DFT results

crystal; symmetry; case; theory; remark; result; experimental value
rhombohedral Bi3InO6; No. 148; As-for-O substitution (4-fold site), 1 in 24; GW (G₀W₀@r2SCAN); -; calculated energy of the lowest unoccupied state relative to the highest occupied state 1.255 eV; -
Cr2AlB2 MAB phase; -; (100) facet, 5.8 Å film; MACE-MPA-0 (machine-learned potential); -; E_surf 2.92 J m⁻²; -
tetragonal LaPt2B2C; No. 139; (100) facet, 5.8 Å film; hybrid DFT (HSE06); -; calculated bandgap energy 0.00 eV; bulk LaPt2B2C (LuNi2B2C type, I4/mmm): band gap = 0 eV (a metal, no gap)
hexagonal SnZnSe2; No. 186; isolated sheet, 3 layers; r2SCAN+D3(BJ); -; energy of cleavage 0.38 J m⁻²; -
ilmenite-type ZnSnO3; -; Se-for-Sn substitution, 1 in 8; vdW-DF3-opt1; doubtful: it includes the strain energy of another functional's geometry; substitution energy 3.97 eV; -
orthorhombic IrCuIn4; No. 69; neutral In-on-Ir antisite defect, 24-atom cell; DFT (r2SCAN); -; electronic density of states near the Fermi level (within about 0.4 eV) 0.429 states/eV per atom; -
tetragonal ZrGa2Al; No. 119; (100) facet, 3.9 Å film; hybrid DFT (HSE06); doubtful: it includes the strain energy of another functional's geometry; E_surf 1.68 J m⁻²; -
tetragonal Cs2CuAuCl6; No. 139; -; hybrid DFT (HSE06); -; formation energy per atom -1.21 eV/atom; -
hexagonal Ti2CuAl3; No. 194; neutral Ti-on-Al antisite defect, 36-atom cell, from the pure elements; DFT (r2SCAN); -; ΔE_f 1.15 eV; -
orthorhombic YRhGe; No. 62; (110) facet, 5.4 Å film; DFT (r2SCAN); -; E_surf 1.70 J m⁻²; -
cubic CdO2; Pa-3; -; DFT (PBEsol); -; "speed of sound (longitudinal, polycrystalline) 5.224 km s⁻¹; aggregate shear-wave velocity V_S 2.456 km s⁻¹; elastic Debye temperature θ_D 354.6 K"; -
monoclinic Bi3Sb3Se2Te7; No. 8; S-for-Se substitution (next to 1 Bi and 2 Sb), 1 in 6; PET-OMAD-S+D3(BJ) (machine-learned potential); -; substitution energy -0.08 eV; -